Q: What does r2SCAN+rVV10 give for Zn₅Rb₂Sb₄ (Cmcm, #63)?
A: The electric field gradient (EFG) Vzz at rubidium nuclei is 3.90 ×10²¹ V/m², the electric field gradient asymmetry η at the rubidium nucleus is 0.27, the absolute value of the nuclear quadrupole coupling constant of rubidium is 12.6 MHz and the position of the highest-frequency peak in the rubidium NQR spectrum is 6.38 MHz.

Task: estimate the r²SCAN result for Hf2TiC3 (Pnma).
Answer: electric field gradient (EFG) Vzz at titanium nuclei 1.15 ×10²¹ V/m², electric field gradient asymmetry η at the titanium nucleus 0.40, absolute value of the nuclear quadrupole coupling constant of titanium 6.89 MHz and position of the highest-frequency peak in the titanium NQR spectrum 1.45 MHz